DFT results

## Mn2AuN in R-3m, (11-20) surface, 5.7 Å film
HISS results
largest spin moment on one atom: 3.742 μB